Computed values

When a Sr-on-Hf substitution complexed with a Sn-on-Hf substitution in monoclinic HfO2 [P2_1/c] (lowest-energy structure taken separately for each charge) is calculated with DD-r2SCAN (remark: not checked against measurements), the relaxation volume in charge state -2 with the Fermi level at the valence band maximum is 16.9 Å^3, the relaxation volume (charge state -2, electron reservoir at the CBM) is 14.4 Å^3, the ∂E^f/∂ε_biax, (001) plane, tensile ε > 0, q = -2, E_F = VBM is -280 meV/% and the strain derivative of the defect formation energy under uniaxial tension along [100], charge state -2, Fermi level at the VBM is -181 meV/%. We ran hybrid DFT (HSE06) on a N-on-C substitution complexed with an As-on-Si substitution in 4H-SiC (lowest-energy structure taken separately for each charge) (remark: not checked against measurements) and found that its relaxation volume in charge state +1 with the Fermi level at the valence band maximum is 2.9 Å^3, its relaxation volume (charge state +1, electron reservoir at the CBM) is 3.3 Å^3, its ∂E^f/∂ε_biax, (001) plane, tensile ε > 0, q = +1, E_F = VBM is -154 meV/%, its strain derivative of the defect formation energy for uniaxial stress along [100] (tensile strain positive), charge state +1, E_F at the VBM, minimum over defect orientations is -95 meV/% and its upper limit over orientations of the formation energy vs. tensile strain slope, uniaxial stress along [100], charge +1, Fermi energy at the valence band edge is 7 meV/%. When a Zn-on-Ga substitution complexed with a Zn-on-Ga substitution in GaN (lowest-energy structure taken separately for each charge) is calculated with DFT (r2SCAN) (remark: not checked against measurements), the relaxation volume in charge state -1 with the Fermi level at the valence band maximum is 2.7 Å^3, the relaxation volume (charge state -1, electron reservoir at the CBM) is -3.0 Å^3, the ∂E^f/∂ε_biax, (001) plane, tensile ε > 0, q = -1, E_F = VBM is 13 meV/%, the strain derivative of the defect formation energy for uniaxial stress along [100] (tensile strain positive), charge state -1, E_F at the VBM, minimum over defect orientations is -16 meV/% and the upper limit over orientations of the formation energy vs. tensile strain slope, uniaxial stress along [100], charge -1, Fermi energy at the valence band edge is 46 meV/%. We ran DFT (r2SCAN) on a La-on-Al substitution complexed with a Hf-on-Al substitution in sapphire (Al2O3) (lowest-energy structure taken separately for each charge) (remark: not checked against measurements) and found that its relaxation volume in charge state +1 with the Fermi level at the valence band maximum is 28.8 Å^3, its relaxation volume (charge state +1, electron reservoir at the CBM) is 36.7 Å^3, its ∂E^f/∂ε_biax, (001) plane, tensile ε > 0, q = +1, E_F = VBM is -815 meV/% and its strain derivative of the defect formation energy under uniaxial tension along [100], charge state +1, Fermi level at the VBM is -288 meV/%.